With RPBE on r2SCAN+rVV10 geometries, we obtain for one Ni atom on free-standing monolayer 1T-ZrS2 with two S vacancies, one in each face and as close as they can be (remark: not checked against measurements; the empty opening is metastable) a cross-layer diffusion barrier starting at the landing site of 1.45 eV. With RPBE on r2SCAN+rVV10 geometries, we obtain for one K atom on free-standing monolayer 1H-MoTe2 with two Te vacancies, one in each face and as close as they can be (remark: not checked against measurements; the highest hop lies on one face, not in the crossing) a cross-layer diffusion barrier starting at the landing site of 2.74 eV. Calculations on Ag single atom on free-standing 1L h-BN with a four-atom vacancy cluster (one N plus three neighbours) terminated by 6 H, one per rim atom with HSE06+rVV10 on r2SCAN+rVV10 geometries (remark: not checked against measurements) yield a cross-layer diffusion barrier starting at the landing site of 1.31 eV. Calculations on Mn adatom on a free-standing 1T-TiS2 monolayer containing a single top-layer S vacancy with rev-vdW-DF2 on r2SCAN+rVV10 geometries (remark: not checked against measurements) yield an Ea for penetration of the sheet from above, from the landing site of 1.73 eV and an out-of-plane diffusion barrier across the sheet from the bottom side, from the landing site of 1.64 eV. Calculations on one Ru atom on free-standing graphene with a 21.8° tilt boundary of pentagons and heptagons with HSE06+rVV10 on r2SCAN+rVV10 geometries (remark: not checked against measurements) yield a cross-layer diffusion barrier starting at the landing site of 5.61 eV. With r2SCAN+rVV10, we obtain for one Zn atom on free-standing monolayer h-BN with a six-atom hole (one ring) (remark: not checked against measurements; the atom falls into the opening, which then holds it; leaving the opening costs more) a cross-layer diffusion barrier starting at the landing site of 0.00 eV. Calculations on one Fe atom on defect-free freestanding single-layer 1T-SnS2 with HSE06+rVV10 on r2SCAN+rVV10 geometries (remark: not checked against measurements; assumes that the spin changes freely) yield a cross-layer diffusion barrier starting at the landing site of 2.47 eV.